Computed values

HSE06 run on β-carborundum, B–B complex (BC–BSi), most stable geometry for each charge state (remark: not checked against measurements) finished: defect relaxation volume in charge state -1 at E_F = E_VBM = -1.1 Å3, relaxation volume at charge -1, Fermi level at the bottom of the conduction band = -0.7 Å3, biaxial strain coefficient of the formation energy ((001) plane, tensile strain positive) in charge state -1, Fermi energy at the valence-band maximum = 21 meV/%, strain derivative of the defect formation energy for uniaxial stress along [110] (tensile strain positive), charge state -1, E_F at the VBM, minimum over defect orientations = 5 meV/%, maximum strain derivative of the defect formation energy over orientations, uniaxial tension along [110], charge state -1, Fermi level at the VBM = 18 meV/%
HSE06 run on diamond-cubic Ge (space group Fd-3m), interstitial O, in its lowest form at each charge finished: Ω_rel at q = 0 = 14.0 Å3, lowest (most negative or least positive) strain derivative of the formation energy among defect orientations, (001) biaxial tension, q = 0 = -84 meV/%, biaxial strain coefficient of the defect formation energy ((001) plane, tensile positive), highest value over all orientations, charge state 0 = -79 meV/%, dE_f/dε for uniaxial stress ∥ [110] (ε > 0 in tension, q = 0, min. over orientations) = -79 meV/%, strain sensitivity of the defect formation energy under [110] uniaxial tensile stress, signed maximum over orientations (q = 0) = -1 meV/%
r2SCAN run on Cu2O (space group Pn-3m), interstitial In, in the lowest form on its migration path (remark: a rival form or path lies close; not checked against measurements) finished: defect relaxation volume in charge state +1 at E_F = E_VBM = 22.2 Å3, relaxation volume at charge +1, Fermi level at the bottom of the conduction band = 25.1 Å3
PBEsol run on elemental silver (Ag) (space group Fm3̄m, cubic), substitutional Mg atom (MgAg) (remark: this method missed its lab check) finished: trace of the relaxation volume tensor = 1.2 Å3, strain derivative of the formation energy under tensile biaxial strain in the (111) plane = -10 meV/%, dE_f/dε (uniaxial stress ∥ [100], tensile ε > 0) = -1 meV/%
r2SCAN run on scandium monosilicide (ScSi) (space group Cmcm, orthorhombic), Si antisite on the Sc site (SiSc) finished: Ω_rel (supercell size: 96 sites) = 0.0 Å3, Bader net charge of the silicon atom in the antisite defect = -0.47 e
HSE06 run on zirconium orthosilicate (ZrSiO₄) (space group I4₁/amd, tetragonal), vacancy–vacancy complex (VO–VSi), most stable geometry for each charge state (remark: not checked against measurements) finished: defect relaxation volume in charge state -2 at E_F = E_VBM = 6.8 Å3, relaxation volume at charge -2, Fermi level at the bottom of the conduction band = -2.0 Å3, biaxial strain coefficient of the formation energy ((001) plane, tensile strain positive) in charge state -2, Fermi energy at the valence-band maximum = -103 meV/%, strain derivative of the defect formation energy for uniaxial stress along [100] (tensile strain positive), charge state -2, E_F at the VBM, minimum over defect orientations = -90 meV/%, maximum strain derivative of the defect formation energy over orientations, uniaxial tension along [100], charge state -2, Fermi level at the VBM = -8 meV/%
r2SCAN run on MoC (space group P-6m2), H migration by the interstitial mechanism, at the highest saddle for diffusion in three dimensions, H next to 1 C, host C displaced off the lattice sites (remark: rough, from a coarse k-mesh) finished: trace of the relaxation volume tensor = 3.4 Å3
r2SCAN run on α-quartz silicon dioxide (space group P3₂21, trigonal), Mg–vacancy complex (MgSi–VO), most stable geometry for each charge state (remark: not checked against measurements) finished: Ω_rel at q = 0 = 8.0 Å3, slope of the defect formation energy versus biaxial strain in the (001) plane (tensile positive) for charge state 0 = -31 meV/%, dE_f/dε for uniaxial stress ∥ [100] (ε > 0 in tension, q = 0, min. over orientations) = -29 meV/%, strain sensitivity of the defect formation energy under [100] uniaxial tensile stress, signed maximum over orientations (q = 0) = -5 meV/%
HSE06 run on C (space group Fd-3m), interstitial Co, in the lowest form on its migration path (remark: a rival form or path lies close; the same calculation in r2SCAN missed its lab check) finished: defect relaxation volume in charge state +1 at E_F = E_VBM = 13.6 Å3, relaxation volume at charge +1, Fermi level at the bottom of the conduction band = 14.5 Å3
r2SCAN run on ScAl (space group Pm-3m), F trapped at a vacancy of Sc, F next to 2 Al and 3 Sc (remark: rough, from a coarse k-mesh) finished: trace of the relaxation volume tensor = -4.8 Å3
RPBE run on Cu (space group Fm-3m), interstitial H, in the lowest form on its migration path (remark: the same calculation in PBEsol missed its lab check) finished: trace of the relaxation volume tensor = 2.7 Å3
PBEsol run on WC-type tantalum mononitride, Ge at the Ta position (GeTa) (remark: a doubtful electronic state; not checked against measurements) finished: trace of the relaxation volume tensor = 0.9 Å3, strain derivative of the formation energy under tensile biaxial strain in the (001) plane = 41 meV/%, dE_f/dε (uniaxial stress ∥ [100], tensile ε > 0) = 14 meV/%